Compound	Symmetry	Case	Functional	Remark	σ_uniaxial (tensile > 0) [GPa]
SiO2	P6222	-2.25% uniaxial strain along [0001], other dimensions held	DFT-PBE	-	-4.381
Al5In	P2/m	+2.4% uniaxial strain along [001]	DFT-PBE	-	2.822
SnGe4Te5	Cm	-1.2% uniaxial strain along [100]	DFT-PBEsol	doubtful	-0.554
rubidium-intercalated graphite (RbC8)	-	+2.4% uniaxial strain along [010], other dimensions held	DFT-r2SCAN	-	13.60
Hf2SrBaO6	P4/mmm	+2.4% uniaxial strain along [110]	DFT-PBEsol	-	6.720
LuScO3	P3m1	-3% uniaxial strain along [1-100], other dimensions held	DFT-PBEsol	-	-9.336
BiSbTe3	P2/m	+3% uniaxial strain along [010], other dimensions held	PBE+D3	-	1.881
inverse perovskite AlTi3N	-	+3% uniaxial strain along [110]	DFT (LDA)	-	3.567
Cu2CaO2	I41/amd	+0.8% uniaxial strain along [110]	DFT-PBE	doubtful	0.456
δ-molybdenum mononitride	P63mc	-2% uniaxial strain along [0001]	DFT-r2SCAN	-	-11.96
CoCu	P-6m2	+1.6% uniaxial strain along [11-20]	DFT-PBEsol	doubtful	3.345
CuGaBr4	C2/m	-0.5% uniaxial strain along [010]	PBE+D3(BJ)	doubtful	-0.325
Si2CGe	P-4m2	+2% uniaxial strain along [110], other dimensions held	DFT-r2SCAN	-	4.645
Y3Ni6Si2	Im-3m	-1.2% uniaxial strain along [111]	DFT-PBE	doubtful	-2.433
Sc5InN6	P2/m	+2% uniaxial strain along [010], other dimensions held	DFT-PBE	-	7.400
Co3Pt2Pd	P4/mmm	-1.6% uniaxial strain along [110]	SevenNet-l3i5 (machine-learned potential)	-	-1.801
MoWO6	Imma	+1.5% uniaxial strain along [010], other dimensions held	DFT-r2SCAN	-	7.346
Ga3InO6	R3	+2.4% uniaxial strain along [0001]	GFN1-xTB (tight binding)	-	3.393
GaAl2F9	P4/mmm	-1.5% uniaxial strain along [110], other dimensions held	DFT-PBEsol	-	-3.489
Cu6Au	R-3m	-1.5% uniaxial strain along [0001], other dimensions held	DFT-PBEsol	doubtful	-4.113
V2Ti3N5	R-3m	+3% uniaxial strain along [0001], other dimensions held	DFT-r2SCAN	-	15.10
In3ScO6	R3	+2% uniaxial strain along [11-20], other dimensions held	DFT (LDA)	-	5.964
AlCu	R-3m	+1.2% uniaxial strain along [0001]	rVV10	doubtful	2.306
GeSiO4	C2	+4.5% uniaxial strain along [001]	DFT-r2SCAN	-	-0.605
BaIn2	P4/nmm	-4.5% uniaxial strain along [110]	PBE+D3	-	-2.339
Pb2Cd2CuAu	F222	+1.5% uniaxial strain along [001]	DFT-PBE	doubtful	0.686
Al2CuTi	Imm2	+4.5% uniaxial strain along [010], other dimensions held	DFT-PBE	doubtful	8.690
Ge3Si3N8	C2	+3.6% uniaxial strain along [100], other dimensions held	DFT-PBE	-	14.16
PbGe3Si2N8	Pm	-3.6% uniaxial strain along [010], other dimensions held	DFT-PBE	-	-14.21
MoZrNb2O8	Pmm2	+3% uniaxial strain along [010]	DFT-PBEsol	-	7.625
TiRuIrAl	P4mm	+3% uniaxial strain along [001], other dimensions held	DFT-r2SCAN	-	12.01
FeI3O9	P63	+2.4% uniaxial strain along [0001], other dimensions held	DFT-PBE	not the ground state	0.614